HSE06 ΔSCF on r²SCAN+rVV10 geometries run on (2×1)-reconstructed Si(100) surface with each dimer atom capped by one H, surface Si atom (bonded to H and 2 Si, and to O of the adsorbate; 0.1 Å above the adsorbate-free surface's top heavy atom) beside reacted CF3COOH (inserted into a surface Si-Si bond), adsorbed at an areal density of 0.85/nm² (remark: other products may be lower) finished: Si 2p3/2 core-level binding energy (CLBE, from the surface's pre-adsorption vacuum level, aligned to one measured peak) = 105.15 eV, binding energy offset of the silicon 2p3/2 photoemission peak from the substrate's own peak = 1.24 eV
HSE06 ΔSCF on r²SCAN+rVV10 geometries run on SiO₂ (amorphous, dried, strained and exposed Si, free OH: 1.4/nm²), Si atom (bonded to 3 C and N; one of 2 alike) of intact adsorbed SiMe3(NHSiMe3), adsorbed at an areal density of 0.69/nm² (remark: its lab check passed, but had no case like this; one small patch, and a learned potential made the glass; the surface is metastable, as it has a lower form) finished: Si 2p3/2 core-level binding energy (CLBE, from the surface's pre-adsorption vacuum level, aligned to one measured peak) = 107.19 eV, binding energy offset of the silicon 2p3/2 photoemission peak from the substrate's own peak = -1.66 eV